| formula | case | method | remark | energy relative to the bulk β (C2/m) phase and free H2O at 0 K [meV per cation] |
|---|---|---|---|---|
| freestanding Ga2O3 membrane with (010) faces and 10 cation layers, taken from the β polymorph (C2/m) | top and bottom surfaces each with 7 H2O added per 69 Å², Miller indices of the 12.2 × 3.0 × 5.8 Å cell | r²SCAN on r²SCAN+rVV10 geometries | not checked against measurements | -107.0 |